DFT results

1. LiTiZnGa in Pmmm: hybrid DFT (HSE06) bulk modulus B 84 GPa
2. AgCuMgSiTe4 in I-4: PET-OMat-S (machine-learned potential) E_form -0.28 eV/atom
3. Al4SeS5 in P1: DFT (r2SCAN) directionally averaged hole effective mass (harmonic mean) 1.567 mₑ, max. Γ phonon freq. (computed cell) 506.6 1/cm, Al2Se3–Al2S3 mixing energy (Cc endmembers as reference) 1.587 meV atom⁻¹
4. LaAgSb in P-6m2: hybrid DFT (HSE06) isotropic aggregate VS 2.299 km/s, Debye temperature derived from elastic moduli 252.9 K
5. Ca2Rh3Cu in R-3m: DFT (r2SCAN) (remark: without LO-TO splitting) top zone-centre optical mode 256 1/cm
6. Pb2SeTe in Pmm2, +2.4% axial strain in the [010] direction: hybrid DFT (HSE06) min. optical phonon freq. at Γ (imag. as negative) -60.50 1/cm
7. magnetite (Fe3O4) in Fd-3m, +1.5% axial strain in the [001] direction: DFT (PBEsol) (remark: doubtful) min. optical phonon freq. at Γ (imag. as negative) 169.9 1/cm
8. GeSi3C4 in P-4m2, +1.5% uniaxial strain along [001]: GFN1-xTB (tight binding) cell volume per atom 11.6 A^3/atom
9. Hf2NbRu2Cu in P4mm: optB88-vdW DOS within ~0.2 eV of EF 0.441 states/eV per atom
10. TiPdZn2 in F-43m: DFT (PBEsol) cell volume per atom 14.2 A^3/atom
11. Rb2LiScF6 in Fm-3m, constrained to the Rb2LiGaF6 lattice: N12 min. optical phonon freq. at Γ (imag. as negative) 105.1 1/cm, mean clamped-ion dielectric constant 2.280, static refractive index n(0) averaged over directions 1.510, double refraction (ne − no) 0.000
12. SrRhZn in P-6m2: DFT (PBEsol) orientation-averaged ρλ product 17.56 10⁻¹⁶ Ω m², ρλ figure of merit for basal-plane transport 13.99 10⁻¹⁶ Ω m², ρλ along the c-axis 35.76 10⁻¹⁶ Ω m², Poisson's ratio from the Hill-averaged bulk and shear moduli 0.326, polycrystalline P-wave velocity 3.926 km/s, isotropic aggregate VS 1.997 km/s
13. Ta2Al in Fmmm: hybrid DFT (HSE06) (remark: doubtful: it includes the strain energy of another functional's geometry) E_form -0.21 eV/atom [experiment: Ta2Al (P42/mnm): formation enthalpy -34.2 kJ/mol, or -0.118 eV/atom (298 K, Knudsen effusion mass spectrometry)]
14. CaReBr5Cl in P1, on the lattice of CaMnBr5Cl: r²SCAN+rVV10 total magnetic moment per atom 0.38 μ_B/atom
15. ScGaAl2N4 in Cmmm, at 16 GPa: HSEsol computed smallest valence-to-conduction band gap at the same k-point 3.495 eV
16. Ga6As5Sb in P3m1: DFT (PBEsol) G_VRH 37.92 GPa, VRH-averaged elastic modulus E 95.07 GPa, second-order elastic constant C11 118.5 GPa, second-order elastic constant C12 43.53 GPa, second-order elastic constant C13 28.50 GPa, second-order elastic constant C33 141.0 GPa